formula & symmetry & system & functional & remark & result \\
\hline
short-circuited Mo(110)/Hf0.5Zr0.5O2(001)/Mo(110) capacitor with a polar Pca2_1 film & - & t = 8 cation layers, ordered alloy, εxx = εyy = -2%, bcc Mo strained to film, monodomain, abrupt interfaces, P = 0 for cubic fluorite & PBEsol on r²SCAN+rVV10 geometries & not checked against measurements & out-of-plane electric field E_film (negative if opposed to the polarization P) 0.4 MV/cm \\
amorphous InGaZnO4 of low density (4.75 g/cm³) & - & In atom (neighbours O at 2.04, 2.06, 2.13, 2.18 and 2.31 Å; nearest metal Ga at 2.92 Å; 4.5 Å from the defect) at an O vacancy (charge +1; the missing O was bonded to 1 In and 3 Zn; nearest metals In at 2.1 Å, Zn at 2.1 Å, Zn at 2.4 Å, Zn at 3.0 Å and Zn at 3.1 Å) & LAK on r²SCAN geometries & a learned potential made the glass; it may ionize in a larger cell; this form is never the stable one in HSE06 & s-like net spin within the atom's PAW radius 0.008 electrons; np↑ − np↓ within the atomic PAW sphere 0.003 electrons; local d spin magnetization in the PAW sphere 0.000 electrons \\
cubic gallium monoarsenide (GaAs) & F-43m & full screw dislocation, Burgers vector 1/2⟨110⟩, line along ⟨110⟩, core structure: shuffle set, in the middle of a six-membered ring, dipole array with cores 20 Å apart & dielectric-dependent r²SCAN hybrid on r²SCAN geometries & not checked against measurements & dislocation line energy (core + elastic) 0.869 eV/Å \\
the reaction CH3NC(CH3)NCH* → CH3NC(CH3)NC* + H* on Ru(10-15) & - & - & rev-vdW-DF2 & - & TS C···H distance (bond cleavage) 1.48 Å; absolute value of the transition-state imaginary frequency, frozen slab 706 cm-1; total net Bader charge of the adsorbed species in the TS geometry -0.75 e; zero-point vibrational energy correction to the forward reaction barrier -0.16 eV \\
beryllium–copper neutral-atom pair in isolation & - & spin treatment: unrestricted, state: lowest found & scalar-relativistic r²SCAN & - & N↑ − N↓ at 0.1 Å separation 3; N↑ − N↓ at 0.125 Å separation 3; N↑ − N↓ at 0.15 Å separation 3; N↑ − N↓ at 0.2 Å separation 3; N↑ − N↓ at 0.25 Å separation 3; N↑ − N↓ at 0.3 Å separation 3 \\
α-cristobalite SiO2(101) with a single-silanol density of 4.9 nm⁻² & - & loss peak (mostly the bend of OH bonded to Hf and Si) in the infrared difference spectrum (after less before, reacting groups only, field normal to the surface, 20 cm-1 line width) of the step O-HfCl3* + NH3 → O-HfCl2(NH2)* + HCl (earlier: HfCl4 binds at O-H and loses Cl as HCl), lateral cell size 1.6 nm² & r²SCAN+rVV10 & not checked against measurements; the product may have lower forms & decrease in IR intensity per cell (single-line equivalent, matched by peak height) 110 km/mol \\
the gas-phase dissociative ionization e⁻ + BCl2(O2CH) → BCl(O2CH)⁺ + Cl + 2 e⁻ & - & - & CCSD(T)//ωB97X-D3(BJ) & not checked against measurements & reaction threshold energy from thermochemistry at 0 K 11.93 eV \\
ClF(g) + e⁻ → Cl(g) + F⁻(g) & - & - & B2GP-PLYP-D3(BJ)//ωB97X-D3(BJ) & not checked against measurements & reaction threshold energy from thermochemistry at 0 K -0.93 eV \\